Simulation summary

[r2SCAN on HSE06 geometries] monoclinic hafnia (P21/c), lanthanum–vacancy complex (LaHf–VO), q = +2, S = 1/2, 3-fold coordinated O site with a mean Hf–O distance of 2.08 Å, approximate C1 symmetry: spin population summed over all Hf atoms = -0.04 electrons, spin population summed over all La atoms = 0.00 electrons, spin population summed over all O atoms = 1.04 electrons
[PBEsol on HSE06 geometries] HfZrO4 (Pc), vacancy of O next to a vacancy of Zr, polar orthorhombic phase, Hf and Zr in alternate (001) planes, charge -3, spin 1/2, on the O site with 1 Hf and 2 Zr at a mean 2.11 Å, about C1 symmetry: spin population summed over all Hf atoms = 0.33 electrons, spin population summed over all O atoms = 0.36 electrons, spin population summed over all Zr atoms = 0.31 electrons
[r2SCAN on HSE06 geometries] hafnon (hafnium orthosilicate), oxygen vacancy (VO), q = +1, S = 1/2, approximate Cs symmetry (remark: this charge is never the stable one): spin population summed over all Hf atoms = 0.12 electrons, spin population summed over all O atoms = 0.35 electrons, spin population summed over all Si atoms = 0.53 electrons